Simulation summary

Calculations on a Hf atom (bonded to 6 O at 2.03 to 2.15 Å; 2.3 Å from the defect's centre; 6.2 Å into the monoclinic HfO2 from the other interface) at an O vacancy (charge +2; 5.9 Å into the monoclinic HfO2 from the interface) in a stack of interface model of monoclinic HfO2(001) on a-SiO2 with HSE06 ΔSCF (remark: atoms' shifts narrowly missed their lab check; one small model of the interface; the frozen core made Hf's shifts 21% too large in test molecules) yield a core-level Hf 4f binding-energy shift (relative to the mean line inside the monoclinic HfO2 without the defect) of 0.51 eV.